Computed values

| formula | symmetry | case | theory | remark | result |
|---|---|---|---|---|---|
| Si-terminated Mo3Si(110) with an adlayer of H atoms | - | surface cell area 1.35 nm² | r2SCAN+rVV10//rev-vdW-DF2 | not checked against measurements | mean energy of formation per adsorbate from H2(g) at 0.7 per nm² -0.08 eV; mean energy of formation per adsorbate from H2(g) at 14.8 per nm² -0.17 eV; mean energy of formation per adsorbate from H2(g) at 17.7 per nm² -0.18 eV |
| P42/mnm SnO2 with [Ta_Sn] = 1.7×10²¹ cm⁻³ (6.25% of Sn sites) | - | periodically repeated neutral dopants, lattice constants fixed at the undoped r2SCAN values, no SOC | TASK on r2SCAN geometries | the same calculation in HSE06 missed its lab check; dopant states pin the Fermi level, so the carrier count is an estimate | computed energy gap change due to doping, between the band edges of host character 0.162 eV |
| rutile GeO2 | P42/mnm | B on Ge's site | r2SCAN with HSE06 band edges | the host's gap may be too narrow; the carriers probably lie mostly on the host's atoms; this method missed its lab check | (2+/3+) thermodynamic transition level above the valence band edge 0.35 eV; (2+/3+) thermodynamic transition level below the conduction band edge 3.40 eV |
| PH3 adsorbed on bare β-Si3N4(0001) | - | coverage 0.67 per nm², intact | ωB97M-V//r2SCAN+rVV10 | not checked against measurements; the surface is metastable, as it has a lower form; at best metastable, as a reacted form is lower in r2SCAN+rVV10 | ΔE_ads (negative means binding) -1.79 eV |
| substitutional Ge on one Si site 4.5 Å below the Si-terminated CoSi2(111) surface | - | - | BEEF-vdW on rescaled rev-vdW-DF2 geometries | the same calculation in rev-vdW-DF2 missed its lab check on pure metals; the thin clean slab is slightly more stable with its upper planes slid | E_sub (Ge replacing Si, solid Ge and Si as references) 0.75 eV; segregation energy E_seg with respect to the same type of site at a depth of 6.1 Å (negative if this site is favoured) 0.00 eV |
| intermediate in the aqueous cleavage of the Ge-Ge bond of GeH(GeH3)(SiH3)-GeH3 (a cluster model of SiGe) by F⁻ | - | 3 further explicit waters, etchant at 1 mol/L, direct path with no adduct; at this point: with the bond broken and a new group on the center | ωB97M-V/SMD//B3LYP-D4 | - | Ge–Ge(leaving group) Wiberg bond index 0.07; IAO charge on the central Ge atom 0.50 e; IAO charge q(Ge) of the leaving atom -0.32 e; WBI of the newly formed Ge–F bond 0.47 |
| reaction C6H6* → CHCHCHCHCHCH* on Cu(111) | - | - | optB88-vdW//rev-vdW-DF2 | the same calculation in rev-vdW-DF2 missed its lab check | E_TS − E_IS, with the adsorbed reactant as initial state 2.44 eV; transition-state energy referenced to the vapor-phase reactant 1.76 eV |
| Ge(001)-(2×1):H surface | - | band of the bend of GeH bonded to two Ge (the higher in wavenumber of 2 such; one mode per cell) at the reacting site after the step H* + H* → H2(g) (with both atoms from the first of two neighbouring top atoms that aren't dimerised (GeH-H and GeH-H); each site atom also has an outer H), cell area 2.6 nm² | r2SCAN+rVV10 | the product may have lower forms | harmonic frequency 566 1/cm; harmonic frequency with H replaced by D 407 1/cm |
| gas-phase reaction CH3CH2CH2CH2CH3 → CH3CH2CH2CH2 + CH3 | - | - | rev-vdW-DF2//PBE0-D3(BJ) | not checked against measurements | reaction enthalpy at 298 K 366.4 kJ/mol |
| bare tungsten(110) | - | bis(tert-butylimido)bis(dimethylamido)molybdenum adsorbed on a full inhibitor layer of 3-hexyne (bound by hexyne → C6H9* + ½ H2; 3.4 per nm²), surface cell area 1.48 nm², p = 10 Pa | transition-state theory on rev-vdW-DF2//r2SCAN+rVV10 | not checked against measurements; its electronic state is in doubt; with estimated vibrations | log10(θ) at adsorption-desorption equilibrium for the intact molecule, 250 °C, reactions ignored -9.8 |
| Al2 O3 | - | recoil event initiated on the oxygen sublattice, corundum phase, 190 atoms, 0 K, one run, recoil atom 4-fold coordinated by Al, initial kinetic energy 42.8 eV, directed at ≈3° to [11-20] and 24° to the vector toward a coordinating atom, along a line passing 0.2 Å from the O atom 4.8 Å in front | r2SCAN molecular dynamics | - | PKA displacement magnitude Δr(t = 28.74 fs) 3.06 angstrom; PKA displacement magnitude Δr(t = 42.77 fs) 3.51 angstrom; PKA displacement magnitude Δr(t = 61.84 fs) 3.59 angstrom; PKA displacement magnitude Δr(t = 94.38 fs) 3.97 angstrom; PKA displacement magnitude Δr(t = 138.94 fs) 3.98 angstrom; PKA displacement magnitude Δr(t = 210.92 fs) 4.22 angstrom |
| CH3CH2CH2CH3* → CH3CH2CH2CH2* + H* on Ir(211) | - | - | rev-vdW-DF2 | this method missed its lab check | E_TS − E_IS, with the adsorbed reactant as initial state 0.32 eV; transition-state energy referenced to the vapor-phase reactant -0.36 eV |
| the aqueous equilibrium [VO(O2)(OH)(H2O)2] + H2O2 ⇌ [VO(HO2)(O2)(H2O)2] + H2O | - | ligand, in any protonation state: peroxide | r2SCAN-D4/SMD//B3LYP-D4 with 12 explicit outer waters | not checked against measurements, and ωB97M-V/SMD's mean absolute error on binding constants is 1.8 log units; a species may have a lower form | logarithm of the equilibrium constant (log_10 K) at 25 °C 5.7 |
| P42/nmc tetragonal Hf0.5Zr0.5O2 containing 6.25% titanium on the metal sites | - | on a (111) polar-phase template at +3% epitaxial strain, in its own energetically favored orientation, one Hf15Zr15Ti2O64 quasirandom configuration | HSE06 on r2SCAN+rVV10 geometries | not checked against measurements; the tetragonal cell is distorted, and is tetragonal only on average | computed band gap E_g (counting any defect levels) 4.99 eV |
| CH2OH(ads) → CHOH(ads) + H(ads) on Si-terminated tetragonal WSi2(112) | - | - | harmonic transition-state theory on RPBE//rev-vdW-DF2 | the surface itself rearranges | 300 °C reverse rate constant per site at unit coverages, log10(k/s⁻¹) 1.5 |
| Y | P63/mmc | I3 (T2) fault on the (0001) plane | RPBE on r2SCAN geometries | not checked against measurements | fault energy per unit area 96.0 mJ/m² |